{"compound": "Nb5Ga13 intermetallic", "space_group": "Cmmm", "system": "geometry optimized at the r²SCAN level, axis convention c < a < b", "method": "r2SCAN + Boltzmann transport with a constant mean free path", "remark": "not checked against measurements", "Δρ⊥/ρ0 (orbital, averaged over three axes, Bλ = 100 T·nm) [%]": 3.7, "Δρ⊥/ρ0 (orbital, averaged over three axes, Bλ = 1000 T·nm) [%]": 95, "longitudinal orbital MR (three-axis average, field × mean free path = 100 T nm) [%]": 1.2, "longitudinal orbital MR (three-axis average, field × mean free path = 1000 T nm) [%]": 17}
{"compound": "Li2AgAl intermetallic", "space_group": "F-43m", "system": "r2SCAN-optimized geometry", "method": "PBEsol + Boltzmann transport with a constant mean free path", "remark": "not checked against measurements", "Δρ⊥/ρ0 (orbital, averaged over three axes, Bλ = 100 T·nm) [%]": 0.47, "Δρ⊥/ρ0 (orbital, averaged over three axes, Bλ = 1000 T·nm) [%]": 17, "longitudinal orbital MR (three-axis average, field × mean free path = 100 T nm) [%]": 0.25, "longitudinal orbital MR (three-axis average, field × mean free path = 1000 T nm) [%]": 8.7}
{"compound": "SrIn4 intermetallic", "space_group": "C2/m", "system": "structure optimized with r2SCAN, axes chosen so that a > c > b", "method": "r2SCAN + Boltzmann transport with a constant mean free path", "remark": "not checked against measurements", "Δρ⊥/ρ0 (orbital, averaged over three axes, Bλ = 100 T·nm) [%]": 4.5, "Δρ⊥/ρ0 (orbital, averaged over three axes, Bλ = 1000 T·nm) [%]": 97, "longitudinal orbital MR (three-axis average, field × mean free path = 100 T nm) [%]": 2.2, "longitudinal orbital MR (three-axis average, field × mean free path = 1000 T nm) [%]": 38}
{"compound": "La2Ni2Zn intermetallic", "space_group": "Immm", "system": "crystal structure from r²SCAN, cell edges a, b, c in order of increasing length", "method": "LAK + Boltzmann transport with a constant mean free path", "remark": "not checked against measurements", "Δρ⊥/ρ0 (orbital, averaged over three axes, Bλ = 100 T·nm) [%]": 2.2, "Δρ⊥/ρ0 (orbital, averaged over three axes, Bλ = 1000 T·nm) [%]": 61, "longitudinal orbital MR (three-axis average, field × mean free path = 100 T nm) [%]": 0.83, "longitudinal orbital MR (three-axis average, field × mean free path = 1000 T nm) [%]": 21}
{"compound": "YRh4B4 (yttrium rhodium boride)", "space_group": "P42/nmc", "system": "r2SCAN-optimized geometry", "method": "HSE06 + Boltzmann transport with a constant mean free path", "remark": "not checked against measurements", "Δρ⊥/ρ0 (orbital, averaged over three axes, Bλ = 100 T·nm) [%]": 1.8, "Δρ⊥/ρ0 (orbital, averaged over three axes, Bλ = 1000 T·nm) [%]": 37, "longitudinal orbital MR (three-axis average, field × mean free path = 100 T nm) [%]": 1.0, "longitudinal orbital MR (three-axis average, field × mean free path = 1000 T nm) [%]": 18}
{"compound": "IrTe2", "space_group": "C2", "system": "r2SCAN structure, axes b < a < c", "method": "r2SCAN + Boltzmann transport with a constant mean free path", "remark": "not checked against measurements; without dispersion, so weakly bound layers or chains may lie too far apart", "Δρ⊥/ρ0 (orbital, averaged over three axes, Bλ = 100 T·nm) [%]": 3.8, "Δρ⊥/ρ0 (orbital, averaged over three axes, Bλ = 1000 T·nm) [%]": 150, "longitudinal orbital MR (three-axis average, field × mean free path = 100 T nm) [%]": 2.4, "longitudinal orbital MR (three-axis average, field × mean free path = 1000 T nm) [%]": 39}
{"compound": "La3Tl5 intermetallic", "space_group": "Cmcm", "system": "r2SCAN-relaxed structure, b < a < c", "method": "r2SCAN + Boltzmann transport with a constant mean free path", "remark": "not checked against measurements", "Δρ⊥/ρ0 (orbital, averaged over three axes, Bλ = 100 T·nm) [%]": 4.6, "Δρ⊥/ρ0 (orbital, averaged over three axes, Bλ = 1000 T·nm) [%]": 89, "longitudinal orbital MR (three-axis average, field × mean free path = 100 T nm) [%]": 2.0, "longitudinal orbital MR (three-axis average, field × mean free path = 1000 T nm) [%]": 26}
{"compound": "beta-MgPd3", "space_group": "Pm-3m", "system": "r2SCAN-optimized geometry", "method": "PBEsol + Boltzmann transport with a constant mean free path", "remark": "not checked against measurements", "Δρ⊥/ρ0 (orbital, averaged over three axes, Bλ = 100 T·nm) [%]": 2.0, "Δρ⊥/ρ0 (orbital, averaged over three axes, Bλ = 1000 T·nm) [%]": 44, "longitudinal orbital MR (three-axis average, field × mean free path = 100 T nm) [%]": 0.67, "longitudinal orbital MR (three-axis average, field × mean free path = 1000 T nm) [%]": 13}
{"compound": "Lu3Cu4Si4 (lutetium copper silicide)", "space_group": "Immm", "system": "crystal structure from r²SCAN, cell edges a, b, c in order of increasing length", "method": "LAK + Boltzmann transport with a constant mean free path", "remark": "not checked against measurements", "Δρ⊥/ρ0 (orbital, averaged over three axes, Bλ = 100 T·nm) [%]": 1.4, "Δρ⊥/ρ0 (orbital, averaged over three axes, Bλ = 1000 T·nm) [%]": 36, "longitudinal orbital MR (three-axis average, field × mean free path = 100 T nm) [%]": 0.44, "longitudinal orbital MR (three-axis average, field × mean free path = 1000 T nm) [%]": 6.9}
{"compound": "BaNi2Al9 intermetallic", "space_group": "P6/mmm", "system": "r2SCAN-optimized geometry", "method": "r2SCAN + Boltzmann transport with a constant mean free path", "remark": "not checked against measurements", "Δρ⊥/ρ0 (orbital, averaged over three axes, Bλ = 100 T·nm) [%]": 2.8, "Δρ⊥/ρ0 (orbital, averaged over three axes, Bλ = 1000 T·nm) [%]": 56, "longitudinal orbital MR (three-axis average, field × mean free path = 100 T nm) [%]": 1.4, "longitudinal orbital MR (three-axis average, field × mean free path = 1000 T nm) [%]": 21}
{"compound": "BaPd2P2 (barium palladium phosphide)", "space_group": "P4/mmm", "system": "r2SCAN-optimized geometry", "method": "LAK + Boltzmann transport with a constant mean free path", "remark": "not checked against measurements", "Δρ⊥/ρ0 (orbital, averaged over three axes, Bλ = 100 T·nm) [%]": 0.35, "Δρ⊥/ρ0 (orbital, averaged over three axes, Bλ = 1000 T·nm) [%]": 12, "longitudinal orbital MR (three-axis average, field × mean free path = 100 T nm) [%]": 0.10, "longitudinal orbital MR (three-axis average, field × mean free path = 1000 T nm) [%]": 2.2}
{"compound": "Y4Rh9Si5", "space_group": "R-3m", "system": "r2SCAN structure", "method": "r2SCAN + Boltzmann transport with a constant mean free path", "remark": "not checked against measurements", "Δρ⊥/ρ0 (orbital, averaged over three axes, Bλ = 100 T·nm) [%]": 4.0, "Δρ⊥/ρ0 (orbital, averaged over three axes, Bλ = 1000 T·nm) [%]": 78, "longitudinal orbital MR (three-axis average, field × mean free path = 100 T nm) [%]": 1.7, "longitudinal orbital MR (three-axis average, field × mean free path = 1000 T nm) [%]": 33}
{"compound": "Lu3NiGa5 intermetallic", "space_group": "P-62m", "system": "r2SCAN-optimized geometry", "method": "r2SCAN + spin-orbit coupling + Boltzmann transport with a constant mean free path", "remark": "not checked against measurements", "Δρ⊥/ρ0 (orbital, averaged over three axes, Bλ = 100 T·nm) [%]": 2.3, "Δρ⊥/ρ0 (orbital, averaged over three axes, Bλ = 1000 T·nm) [%]": 68, "longitudinal orbital MR (three-axis average, field × mean free path = 100 T nm) [%]": 0.86, "longitudinal orbital MR (three-axis average, field × mean free path = 1000 T nm) [%]": 17}
{"compound": "ScRuSi (scandium ruthenium silicide)", "space_group": "P-62m", "system": "r2SCAN-optimized geometry", "method": "HSE06 + Boltzmann transport with a constant mean free path", "remark": "not checked against measurements", "Δρ⊥/ρ0 (orbital, averaged over three axes, Bλ = 100 T·nm) [%]": 1.3, "Δρ⊥/ρ0 (orbital, averaged over three axes, Bλ = 1000 T·nm) [%]": 49, "longitudinal orbital MR (three-axis average, field × mean free path = 100 T nm) [%]": 0.97, "longitudinal orbital MR (three-axis average, field × mean free path = 1000 T nm) [%]": 28}
{"compound": "ZrIr3B4 (zirconium iridium boride)", "space_group": "P63/m", "system": "r2SCAN-optimized geometry", "method": "LAK + Boltzmann transport with a constant mean free path", "remark": "not checked against measurements", "Δρ⊥/ρ0 (orbital, averaged over three axes, Bλ = 100 T·nm) [%]": 0.85, "Δρ⊥/ρ0 (orbital, averaged over three axes, Bλ = 1000 T·nm) [%]": 32, "longitudinal orbital MR (three-axis average, field × mean free path = 100 T nm) [%]": 0.50, "longitudinal orbital MR (three-axis average, field × mean free path = 1000 T nm) [%]": 19}
{"compound": "D022 niobium trialuminide", "space_group": "I4/mmm", "system": "r2SCAN-optimized geometry", "method": "r2SCAN + spin-orbit coupling + Boltzmann transport with a constant mean free path", "remark": "not checked against measurements", "Δρ⊥/ρ0 (orbital, averaged over three axes, Bλ = 100 T·nm) [%]": 2.1, "Δρ⊥/ρ0 (orbital, averaged over three axes, Bλ = 1000 T·nm) [%]": 82, "longitudinal orbital MR (three-axis average, field × mean free path = 100 T nm) [%]": 0.32, "longitudinal orbital MR (three-axis average, field × mean free path = 1000 T nm) [%]": 5.6}
{"compound": "Pd5AgP (palladium silver phosphide)", "space_group": "P4/mmm", "system": "r2SCAN-optimized geometry", "method": "r2SCAN + spin-orbit coupling + Boltzmann transport with a constant mean free path", "remark": "not checked against measurements", "Δρ⊥/ρ0 (orbital, averaged over three axes, Bλ = 100 T·nm) [%]": 1.3, "Δρ⊥/ρ0 (orbital, averaged over three axes, Bλ = 1000 T·nm) [%]": 54, "longitudinal orbital MR (three-axis average, field × mean free path = 100 T nm) [%]": 0.34, "longitudinal orbital MR (three-axis average, field × mean free path = 1000 T nm) [%]": 8.5}
{"compound": "Zr3O", "space_group": "R32", "system": "r2SCAN structure", "method": "LAK + Boltzmann transport with a constant mean free path", "remark": "not checked against measurements", "Δρ⊥/ρ0 (orbital, averaged over three axes, Bλ = 100 T·nm) [%]": 4.5, "Δρ⊥/ρ0 (orbital, averaged over three axes, Bλ = 1000 T·nm) [%]": 97, "longitudinal orbital MR (three-axis average, field × mean free path = 100 T nm) [%]": 2.0, "longitudinal orbital MR (three-axis average, field × mean free path = 1000 T nm) [%]": 33}
{"compound": "LiRh2Si2 (lithium rhodium silicide)", "space_group": "P4/mbm", "system": "r2SCAN-optimized geometry", "method": "HSE06 + Boltzmann transport with a constant mean free path", "remark": "not checked against measurements", "Δρ⊥/ρ0 (orbital, averaged over three axes, Bλ = 100 T·nm) [%]": 1.8, "Δρ⊥/ρ0 (orbital, averaged over three axes, Bλ = 1000 T·nm) [%]": 38, "longitudinal orbital MR (three-axis average, field × mean free path = 100 T nm) [%]": 0.85, "longitudinal orbital MR (three-axis average, field × mean free path = 1000 T nm) [%]": 17}
{"compound": "MgZn2-type Cu2Cd", "system": "r2SCAN-optimized geometry", "method": "r2SCAN + Boltzmann transport with a constant mean free path", "remark": "not checked against measurements", "Δρ⊥/ρ0 (orbital, averaged over three axes, Bλ = 100 T·nm) [%]": 4.5, "Δρ⊥/ρ0 (orbital, averaged over three axes, Bλ = 1000 T·nm) [%]": 74, "longitudinal orbital MR (three-axis average, field × mean free path = 100 T nm) [%]": 2.4, "longitudinal orbital MR (three-axis average, field × mean free path = 1000 T nm) [%]": 34}
{"compound": "CaCuIn2 intermetallic", "space_group": "Cmcm", "system": "r²SCAN meta-GGA geometry, axes labelled b, c, a from longest to shortest", "method": "PBEsol + Boltzmann transport with a constant mean free path", "remark": "not checked against measurements", "Δρ⊥/ρ0 (orbital, averaged over three axes, Bλ = 100 T·nm) [%]": 1.7, "Δρ⊥/ρ0 (orbital, averaged over three axes, Bλ = 1000 T·nm) [%]": 36, "longitudinal orbital MR (three-axis average, field × mean free path = 100 T nm) [%]": 0.64, "longitudinal orbital MR (three-axis average, field × mean free path = 1000 T nm) [%]": 12}
{"compound": "Ti6O (titanium oxide)", "space_group": "P-31c", "system": "r2SCAN-optimized geometry", "method": "r2SCAN + Boltzmann transport with a constant mean free path", "remark": "not checked against measurements", "Δρ⊥/ρ0 (orbital, averaged over three axes, Bλ = 100 T·nm) [%]": 3.1, "Δρ⊥/ρ0 (orbital, averaged over three axes, Bλ = 1000 T·nm) [%]": 51, "longitudinal orbital MR (three-axis average, field × mean free path = 100 T nm) [%]": 1.6, "longitudinal orbital MR (three-axis average, field × mean free path = 1000 T nm) [%]": 22}
{"compound": "CaCu2P2", "space_group": "I4/mmm", "system": "r2SCAN structure", "method": "LAK + Boltzmann transport with a constant mean free path", "remark": "not checked against measurements", "Δρ⊥/ρ0 (orbital, averaged over three axes, Bλ = 100 T·nm) [%]": 2.0, "Δρ⊥/ρ0 (orbital, averaged over three axes, Bλ = 1000 T·nm) [%]": 58, "longitudinal orbital MR (three-axis average, field × mean free path = 100 T nm) [%]": 0.61, "longitudinal orbital MR (three-axis average, field × mean free path = 1000 T nm) [%]": 7.9}
{"compound": "Sr4In2N", "space_group": "I41/amd", "system": "r2SCAN structure", "method": "r2SCAN + Boltzmann transport with a constant mean free path", "remark": "not checked against measurements", "Δρ⊥/ρ0 (orbital, averaged over three axes, Bλ = 100 T·nm) [%]": 3.6, "Δρ⊥/ρ0 (orbital, averaged over three axes, Bλ = 1000 T·nm) [%]": 97, "longitudinal orbital MR (three-axis average, field × mean free path = 100 T nm) [%]": 0.85, "longitudinal orbital MR (three-axis average, field × mean free path = 1000 T nm) [%]": 6.5}